Calculated properties

Ru thermal ALD on Ru(10-11) with Ru(cymene)(chd) as precursor and N$_{2}$H$_{4}$ as co-reactant, doses: 10 Pa for 2 s then 100 Pa for 10 s, with 5 s purges, chd: 1,3-cyclohexadiene, cymene: p-cymene
functional: a mean-field microkinetic model on r2SCAN+rVV10//rev-vdW-DF2 (worse than guessing on published processes)
remark: this model missed its lab check; the model has no sink for the precursor's carbon, so any that stays limits growth
ALD window lower temperature limit, 50–400 °C scan: 400 °C